Simulation summary

crystal	space group	functional	formation enthalpy [eV per atom]
L12 Mn3Sb	Pm-3m	DFT (r2SCAN)	-0.07
Pd₃Te₂	Cmcm, #63	revTPSS	-0.32
cubic quadruple perovskite Mn₇PbO₁₂	-	DFT (r2SCAN)	-1.99
NiMg₃O₄	Pm3̄m, #221	DFT (r2SCAN)	-2.54
Fe₂NdGe₂	I4/mmm, #139	DFT (r2SCAN)	-0.46
AlPt₂La	Pnma, #62	DFT (r2SCAN)	-1.19
Tm2Sn2O7	Fd-3m	DFT (r2SCAN)	-2.88
CuLaBaTe₃	Cmcm, #63	DFT (r2SCAN)	-1.54